Simulation summary

Within PET-OMat-S (machine-learned potential), orthorhombic Ni2RuIrZr2Si4 [C222] is found to have a G_VRH of 77.04 GPa and a VRH-averaged elastic modulus E of 202.0 GPa.
Within HSE03, a sheet of Sb2Se3 (on the lattice of Sb2S3) is found to have a theoretical band gap of 1.30 eV.
rhombohedral PbAs2S2Te2 [R-3m] was studied in rVV10, where its Debye temperature (elastic) equals 218.8 K.
Within DFT-PBE, cubic ordered Sn0.75Si0.25C [P-43m] (ε_biax = +2.4% in the (001) plane, all other strains zero) is found to have a strain energy per atom of 16.51 meV per atom and a direction-averaged in-plane stress σip (positive for tension) of 7.101 GPa.
Within DFT-PBEsol, hexagonal lanthanum tribromide [P63/m] (remark: without LO-TO splitting) is found to have a maximum zone-center phonon frequency (no LO-TO splitting) of 156 cm⁻¹.
tetragonal AgInSe [P4/mmm] was studied in DFT-PBE, where its volume per atom equals 28.9 Å^3/atom.
Within hybrid DFT (HSE06), β-Zr2N2S is found to have a theoretical Eg (direct) of 2.649 eV.
Within DFT-PBEsol, C40 CrSi2 [P6222] is found to have a frequency of the lowest Γ-point optical mode (negative values denote imaginary frequencies) of 205.3 cm⁻¹.
Within DFT (r2SCAN), hexagonal Ga3Hf5 [P63/mcm] (biaxially strained by +2.4% in the (0001) plane) is found to have an electronic DOS in a window of about ±0.4 eV centered on the Fermi energy of 0.674 states/eV per atom, a strain energy per atom of 19.92 meV per atom and a direction-averaged in-plane stress σip (positive for tension) of 6.540 GPa.
Within PET-OMat-S (machine-learned potential), cubic Cr2NiS4 [Fd-3m] is found to have a frequency of the lowest Γ-point optical mode (negative values denote imaginary frequencies) of -79.68 cm⁻¹.
rhombohedral ordered Sn0.2Ge0.1Si0.7 [R3m] (biaxially strained by +3% in the (0001) plane) was studied in DFT-PBEsol, where its electronic DOS in a window of about ±0.2 eV centered on the Fermi energy equals 0.068 states/eV per atom, its strain energy per atom equals 19.28 meV per atom and its direction-averaged in-plane stress σip (positive for tension) equals 4.422 GPa.
cubic Mn2NiSe4 [Fd-3m] was studied in SevenNet-l3i5 (machine-learned potential), where its G_VRH equals 28.07 GPa, its VRH-averaged elastic modulus E equals 55.58 GPa, its stiffness matrix element C11 equals 54.03 GPa, its stiffness matrix element C12 equals 0.22 GPa and its stiffness matrix element C44 equals 28.88 GPa.
rhombohedral TiCrCN [R3m] (biaxially strained by -2% in the (0001) plane) was studied in PET-OMat-S (machine-learned potential) (remark: not the ground state), where its strain energy per atom equals 8.810 meV per atom and its direction-averaged in-plane stress σip (positive for tension) equals -7.914 GPa.
Within DFT-PBEsol, LuIr3B2 [P6/mmm] is found to have a volume per atom of 13.0 Å^3/atom.
Within DFT-PBEsol, rhombohedral Hg2AsI [R3m] (biaxially strained by +0.8% in the (0001) plane) is found to have an electronic DOS in a window of about ±0.2 eV centered on the Fermi energy of 0.089 states/eV per atom, a strain energy per atom of 1.108 meV per atom and a direction-averaged in-plane stress σip (positive for tension) of 0.673 GPa.
Within HSE06@PBE, tetragonal CdK2F2Br2 [P4/mmm] (at the lattice parameters of K2CdF2I2) is found to have a theoretical band gap of 4.47 eV.
Within PET-OMAD-S+D3(BJ) (machine-learned potential), rhombohedral ordered InSe0.5S0.5 [R3m] is found to have a volume per atom of 25.8 Å^3/atom.
trigonal Al2GaInP4 [P3m1] (biaxially strained by +1.5% in the (0001) plane) was studied in GFN1-xTB (tight binding), where its strain energy per atom equals 4.453 meV per atom and its direction-averaged in-plane stress σip (positive for tension) equals 2.033 GPa.
Within DFT-PBE, a sheet of Hf3TiSe8 (remark: doubtful: the gap is so narrow that the bands may be inverted) is found to have a harmonic mean of the directional hole effective masses of 0.151 m_0.
Al2Ga2P3As [Pm] (at 2 GPa) was studied in DFT-PBEsol (remark: doubtful), where its electron effective mass m* equals 0.30 m_0.
monoclinic Si4GeC3 [Cm] (uniaxially strained by +1.5% along [010]) was studied in DFT-PBE, where its volume per atom equals 12.9 Å^3/atom.
orthorhombic SnZr2HfO8 [Amm2] (biaxially strained by +0.5% in the (010) plane) was studied in DFT-PBE, where its volume per atom equals 11.7 Å^3/atom.
Within PBE0@PBE, monoclinic HfGeSi2O8 [Pm] (ε_biax = +3% in the (010) plane, all other strains zero) is found to have a theoretical band gap of 4.38 eV.
Within PBEsol+D3(BJ), trigonal Zn2HgSeTe2 [P3m1] (biaxially strained by -3.6% in the (0001) plane) is found to have a volume per atom of 26.6 Å^3/atom.
hexagonal V3In3N8 [P-6] was studied in DFT (LDA), where its theoretical band gap equals 0.25 eV.
indium monoarsenide (InAs) (biaxially strained by -3% in the (001) plane) was studied in MACE-MPA-0 (machine-learned potential), where its frequency of the lowest Γ-point optical mode (negative values denote imaginary frequencies) equals 208.8 cm⁻¹.
tetragonal NbZrBa2O6 [P4/mmm] was studied in DFT-PBE (remark: doubtful: it includes the strain energy of another functional's geometry), where its E_f equals -3.03 eV/atom.
Within r²SCAN+D3(BJ)-ATM, tetragonal Li4AsH [I41/a] (uniaxially strained by -0.75% along [001]) is found to have a strain energy per atom of 0.175 meV per atom and an applied uniaxial stress (σ > 0 for tension) of -0.506 GPa.
tetragonal VF2Cl [P4/mmm] (biaxially strained by +1.5% in the (110) plane) was studied in PET-OMat-S (machine-learned potential), where its volume per atom equals 19.0 Å^3/atom.
Within DFT-PBEsol, fergusonite yttrium orthoniobate (remark: doubtful: it includes the strain energy of another functional's geometry) is found to have an E_f of -3.27 eV/atom.
ReMoO6 [P4mm] was studied in PET-MAD-S 1.6 (machine-learned potential), where its volume per atom equals 13.5 Å^3/atom.
In the lab, PbTiO3 (Pm-3m) shows a C11 of 234 GPa (cubic paraelectric, 783 K) and a C44 of 62 GPa (cubic paraelectric, 783 K). In the lab, PbTiO3 (P4mm) shows a Young's modulus of 81 GPa (298 K). In the lab, PbTiO3 (tetragonal perovskite, P4mm) shows a Poisson's ratio of 0.2. cubic perovskite lead(II) titanate was studied in MACE-MPA-0 (machine-learned potential), where its G_VRH equals 89.14 GPa, its VRH-averaged elastic modulus E equals 228.8 GPa, its stiffness matrix element C11 equals 285.6 GPa, its stiffness matrix element C12 equals 121.3 GPa, its stiffness matrix element C44 equals 94.11 GPa and its Poisson's ratio (Voigt–Reuss–Hill average) equals 0.283.